DFT results

reaction Zr(CH3NCH2)(N(CH3)2)3* → Zr(N(CH3)2)3* + CH3NCH2* on Al-terminated D023-ZrAl3(110) / harmonic transition-state theory on optB88-vdW//rev-vdW-DF2 (remark: the same calculation in rev-vdW-DF2 missed its lab check on barriers) / decadic logarithm of the forward rate coefficient in s⁻¹ at 200 °C 2.8 / decadic logarithm of the forward rate coefficient in s⁻¹ at 300 °C 4.5 / decadic logarithm of the forward rate coefficient in s⁻¹ at 400 °C 5.7 / base-10 logarithm of the per-site reverse rate constant in s⁻¹ at 300 °C and unit coverages 5.4